Computed values

| compound | case | theory | nearest-neighbour distance from adsorbate Co to surface Co [angstrom] | minimum adsorbate–surface Co–Al distance [angstrom] | minimum adsorbate–surface Cl–Co distance [angstrom] | minimum adsorbate–surface Cl–Al distance [angstrom] | longest Co-Cl bond length in the adsorbate [angstrom] |
|---|---|---|---|---|---|---|---|
| CoCl₂ adsorbed on the CH₃CH(CH₂)CH₃-precovered (3.3 nm⁻²), Al/Co-terminated CoAl(110) surface | simulation cell of 0.91 nm² in the surface plane | rev-vdW-DF2 | 2.23 | 2.56 | 2.34 | 2.49 | 2.42 |